Ta₂CoRu₃ in R3̄m by PET-OMat-S (machine-learned potential) (remark: doubtful: the cell and its end members may not have kept one structure) → mixing energy relative to TaCo₂ and TaRu₂ in the Fd3̄m structure -12.33 meV atom⁻¹